DFT results

## TiRhCu4 [#216], niobium dopant on a titanium site, 1/4 substitution
AM05 results
remark: doubtful: it includes the strain energy of another functional's geometry
ΔE_sub: 0.23 eV

## NbVMo2Se6Te2 [Imm2]
rev-vdW-DF2 results
net magnetic moment μ: 0.11 Bohr magnetons per atom